Calculated properties

Q: What does r²SCAN+rVV10 give for AgIrSc2 (space group #225)?
A: The calculated E_g is 0.0 eV.

Q: What does evGW0 give for LiSnBr3 (space group R3c)?
A: The calculated E_g is 4.8 eV.